compound, symmetry, system, theory, remark, V/N [Å³ per atom]
Na2ZnFeF6, No. 38, superlattice period 2 + 2, PBEsol, -, 11.5
CdZn2Bi2, No. 164, -, r2SCAN, -, 26.0
YPt2Ge, P63/mmc, -, PET-OMat-S (machine-learned potential), -, 19.0
HfCo4Zn, F-43m, -, r2SCAN, doubtful, 12.8